First-principles data

We ran r²SCAN+D3(BJ) on the point defect C(P) in NiAs-type aluminum phosphide (1 of 18 replaced) (remark: doubtful: it includes the strain energy of another functional's geometry) and found that its substitution energy is 2.17 eV.

We ran DFT-PBEsol on the neutral point defect V(Li) in orthorhombic LiH2AsOF6 (Imma, No. 74) (44-atom supercell, elemental reference states) and found that its formation energy is 6.55 eV.

We ran DFT-r2SCAN on a neutral Co vacancy (next to 12 Co) in Co7Cu (Fm-3m) (32-atom cell, Cu-rich) and found that its formation energy is 1.59 eV.

We ran AM05 on the (110) surface plane of monoclinic strontium orthogermanate (Sr2GeO4) (P2_1/m, No. 11) (slab thickness = 7.9 Å) and found that its computed band gap is 2.88 eV.